DFT results

formula	system	functional	remark	result
reaction Co(EtCp)2* → Co(EtCp)* + (EtCp)* on Si-terminated CoSi2(111)	-	RPBE//rev-vdW-DF2	this method puts whole depositions too far uphill	ΔE of reaction with adsorbates at infinite separation -0.64 eV
non-crystalline Ta2O5 with 4.7 surface OH groups per square nanometer	reaction [C4H9O3P]H* + Hf(NMe2)4 → [C4H9O3P]Hf(NMe2)3* + HNMe2 (Hf(NMe2)4 = tetrakis(dimethylamido)hafnium) at a full inhibitor layer of butylphosphonic acid (bound by BuPO3H2 + OH* → PC4H10O3* + H2O; 4.7 per nm²), 1.27 nm² cell	rev-vdW-DF2//r2SCAN+rVV10	not checked against measurements; one patch of a glass that a learned potential made; the slab has a lower form	adsorbed-product state energy with respect to the isolated reactants 0.68 eV
the reaction CH3N(CH2)CH2CH2N(CH3)CH3* → CH3N(CH)CH2CH2N(CH3)CH3* + H* on Al/Ni-terminated NiAl(110)	-	RPBE//rev-vdW-DF2	not checked against measurements	ΔE of reaction with adsorbates at infinite separation 0.36 eV
scission of surface-bound CH2C into surface-bound CH2 and a carbon adatom on the Al termination of RuAl(100)	-	rev-vdW-DF2	not checked against measurements	ΔE of reaction with adsorbates at infinite separation 0.53 eV
pristine C54-TiSi2(001)	reaction MoCl5 → MoCl4* + Cl* at a full inhibitor layer of aniline (bound by aniline → C6H6N* + H*; 4.5 per nm²), 1.57 nm² cell	r2SCAN+rVV10	not checked against measurements; other bonds change too; the inhibitors move aside, over an unknown barrier; the slab has a lower form	adsorbed-product state energy with respect to the isolated reactants -0.26 eV
dissociation step *CHCC → *CH + *C2 on the (110) facet of W	-	r2SCAN+rVV10//rev-vdW-DF2	not checked against measurements	ΔE of reaction with adsorbates at infinite separation -1.45 eV
the reaction Ru(acac)(CO)2* → Ru(acac)(CO)* + CO* on Ru(10-11)	acac: acetylacetonate	rev-vdW-DF2	this method puts whole depositions too far uphill	ΔE of reaction with adsorbates at infinite separation -0.48 eV
elementary step cyclo[CCH(O)CH2CH2CCHCH2CH2]* → cyclo[CCH(O)CH2CH2CCHCH2CH]* + H* on the Ir(111) surface	-	optB88-vdW//rev-vdW-DF2	not checked against measurements	ΔE of reaction with adsorbates at infinite separation -0.58 eV
(2×1)-reconstructed Si(100) carrying one F on every dimer atom	etch step (*Si)2(*SiF)Si• + SF6(g) → (*Si)2(*SiF)SiF + SF5(g) (the dangling bond taking F from SF6), 1.18 nm² cell	HSE06-D3(BJ)//r2SCAN+rVV10 with a ωB97M-V cluster correction	not checked against measurements; its electronic state is in doubt	energy change from the separated reactants to the products as adsorbed, desorption not included -1.52 eV; energy change on desorption of the gaseous product 0.24 eV
non-crystalline HfO2 with 6.7 surface OH groups per square nanometer	reaction [C2H5O]* + HfCl4 → Cl* + [C2H5O]HfCl3 at a full inhibitor layer of ethanol (bound by EtOH + OH* → C2H5O* + H2O; 5.9 per nm²), less one molecule per cell,, 1.19 nm² cell	rev-vdW-DF2//r2SCAN+rVV10	not checked against measurements; one patch of a glass that a learned potential made; the separated products may be too high	ΔE_rxn (separated reactants → separated products) -0.45 eV
elementary step MoO2(CH3)Cl* + H* → MoO2Cl* + CH4* on Mo(321)	-	RPBE//rev-vdW-DF2	this method puts whole depositions too far uphill	ΔE of reaction with adsorbates at infinite separation -0.02 eV
*RhCl3 + *AlH2 → *AlH2Cl + *RhCl2 on the mixed Al/Rh-terminated RhAl(110) surface	-	rev-vdW-DF2	this method puts whole depositions too far uphill	ΔE of reaction with adsorbates at infinite separation -1.50 eV
amorphous SiCN:H with a hydrogen content of 39 at.% (simulation cell Si36N22C28H54)	reaction Si-CH3 + HF → Si-F + CH4 of one molecule with one Si-CH3 bond, at one 1.86 Å bond picked as typical, with the attacked Si bonded to 3 N and 1 C, and the leaving C to 3 H and 1 Si at angles of 109°, 112° and 113° to the bond	r2SCAN on r2SCAN+rVV10 geometries	the same calculation in r2SCAN+rVV10 missed its lab check on reaction energies; the glass is a bond-switching model	ΔE_r (free gas + empty glass → reacted glass + free gaseous byproduct, < 0 if favorable) -1.80 eV
cleavage of iodine from surface-bound Al(CH3)ClI, with Al(CH3)Cl and I both staying adsorbed, on Al3Ta(110) terminated by aluminum	-	rev-vdW-DF2	this method puts whole depositions too far uphill	ΔE of reaction with adsorbates at infinite separation 0.29 eV
SiOCH model surface of methylated a-SiO2 (2.8 Si-CH3/nm², 1.4 OH/nm²)	reaction O-H* + HfCp(NMe2)3 → O-Hf(NMe2)3* + CpH (HfCp(NMe2)3 = (cyclopentadienyl)tris(dimethylamido)hafnium), 1.45 nm² cell	rev-vdW-DF2//r2SCAN+rVV10	not checked against measurements; one patch of a glass that a learned potential made; the gaseous product is hardly bound there; the slab may have a lower form	adsorbed-product state energy with respect to the isolated reactants -0.41 eV
reaction Rh(CH2CHCH2)* + H* → Rh* + CH3CHCH2* on Si-terminated MnP-type RhSi(011) (axes b < a < c)	-	r2SCAN+rVV10//rev-vdW-DF2	this method puts whole depositions too far uphill	ΔE of reaction with adsorbates at infinite separation 0.92 eV
SiClCH3* → SiCH3* + Cl* on the Si-terminated (10-11) surface of hexagonal MoSi2	-	r2SCAN+rVV10//rev-vdW-DF2	not checked against measurements	ΔE of reaction with adsorbates at infinite separation -0.58 eV
*CCCHCHCHO → *CHCHCHCC + *O over Cu(111)	-	RPBE//rev-vdW-DF2	not checked against measurements	ΔE of reaction with adsorbates at infinite separation 0.97 eV
clean (0001) surface of cobalt	reaction [C2H5O]* + MoO2Cl2 → Cl* + [C2H5O]MoO2Cl at a full inhibitor layer of ethanol (bound by EtOH → C2H5O* + ½ H2; 5.4 per nm²), 1.47 nm² cell	rev-vdW-DF2//r2SCAN+rVV10	not checked against measurements	adsorbed-product state energy with respect to the isolated reactants -1.44 eV
reaction Al(N(CH3)2)2(Me-amd)* → Al(N(CH3)2)2* + Me-amd* on Al-terminated θ-CuAl2(001)	Me-amd: N,N'-dimethylacetamidinate	r2SCAN+rVV10//rev-vdW-DF2	this method puts whole depositions too far uphill	ΔE of reaction with adsorbates at infinite separation -0.03 eV
4H-polytype SiC, (000-1) surface with bilayer steps, remaining dangling bonds terminated by H	reaction SiH3* + H* → SiH2* + H2(g) (elimination from an adsorbed fragment; the group's H leaves with the other site's H) at an atom of a step's edge and the lower terrace's nearest (Si-SiH3 and C-H), 2.62 nm² cell	rev-vdW-DF2//r2SCAN+rVV10	not checked against measurements	reaction energy ΔE_r to the isolated products 0.75 eV; ΔE(ads. products), pre-desorption reaction energy 0.70 eV; ΔE_des of the gaseous product 0.05 eV
model native oxide of Cu: Cu2O(100), bridging OH coverage 5.6 per nm²	reaction Ru(EtCp)(NC4H4) → Ru(NC4H4)* + EtCp* (Ru(EtCp)(NC4H4) = (ethylcyclopentadienyl)(pyrrolyl)ruthenium), 1.43 nm² cell	r2SCAN+rVV10	not checked against measurements	adsorbed-product state energy with respect to the isolated reactants 1.08 eV
Si32C16O48H32 model of organosilicate glass (SiCOH) in which one bridge in four is CH2	reaction Si-O + NH3 → Si-NH2 + H-O of one molecule with one Si-O bond, at one 1.62 Å bond picked as typical, with the attacked Si bonded to 4 O, and the leaving O to 2 Si at an angle of 144° to the bond	rev-vdW-DF2 on r2SCAN+rVV10 geometries	the same calculation in r2SCAN+rVV10 missed its lab check on reaction energies; the glass is a bond-switching model	ΔE_r with respect to the isolated gas molecule and the empty glass host (exothermic if < 0) 1.18 eV
reaction Pt(MeCp)(CH3)2* → Pt(MeCp)(CH3)* + CH3* on Pt(111)	-	optB88-vdW//rev-vdW-DF2	this method puts whole depositions too far uphill	ΔE of reaction with adsorbates at infinite separation -0.26 eV
amorphous WO3 with an OH density of 4.1 nm⁻², as a model of native W oxide	reaction O-H* + Hf(NMe2)4 → O-Hf(NMe2)3* + HNMe2 (Hf(NMe2)4 = tetrakis(dimethylamido)hafnium) at a full inhibitor layer of bis(dimethylamino)dimethylsilane (bound by SiMe2(NMe2)2 + 2 H* → SiC4H13N* + C2H7N; 2.0 per nm²), less one molecule per cell,, 1.46 nm² cell	HSE06-D3(BJ)//r2SCAN+rVV10	not checked against measurements; one patch of a glass that a learned potential made	adsorbed-product state energy with respect to the isolated reactants -1.28 eV; ΔE_rxn (separated reactants → separated products) -1.80 eV
elementary step SiCl3CH3* → CH3* + SiCl3* over silicon-terminated ZrSi2(021) indexed with c < a < b	-	optB88-vdW//rev-vdW-DF2	not checked against measurements	ΔE of reaction with adsorbates at infinite separation -1.02 eV
RuH(PF3)2(a) → RuH(PF3)(a) + PF3(a) on the (110) face of CsCl-prototype RuSi terminated by both Ru and Si	-	rev-vdW-DF2	this method puts whole depositions too far uphill	ΔE of reaction with adsorbates at infinite separation 0.09 eV
cleavage of hydrogen from surface-bound CH2N, with HCN and H both staying adsorbed, on Mo5Si3(110) terminated by silicon	-	r2SCAN+rVV10//rev-vdW-DF2	not checked against measurements	ΔE of reaction with adsorbates at infinite separation 0.41 eV
elementary step AlF2* → AlF* + F* on the Al-terminated (110) surface of γ-TiAl	-	RPBE//rev-vdW-DF2	this method puts whole depositions too far uphill	ΔE of reaction with adsorbates at infinite separation 0.46 eV
reaction W(CH3C(CH2)(CH3)N)((CH3)3CN)(N(CH3)2)2* → W((CH3)3CN)(N(CH3)2)2* + CH3C(CH2)(CH3)N* on Si-terminated tetragonal WSi2(112)	-	optB88-vdW//rev-vdW-DF2	this method puts whole depositions too far uphill	ΔE of reaction with adsorbates at infinite separation -0.96 eV
N loss from adsorbed MoNCl3 to give MoCl3* and N* on β-Mo2N(001) with Mo/N termination	-	optB88-vdW//rev-vdW-DF2	this method puts whole depositions too far uphill	ΔE of reaction with adsorbates at infinite separation 0.41 eV
dehydrogenation of H2O* to OH* by adsorbed N,N'-dimethylacetamidinate to form the adsorbed amidine on Rh(111)	HMe-amd: N,N'-dimethylacetamidine, Me-amd: N,N'-dimethylacetamidinate	optB88-vdW//rev-vdW-DF2	not checked against measurements	ΔE of reaction with adsorbates at infinite separation 0.08 eV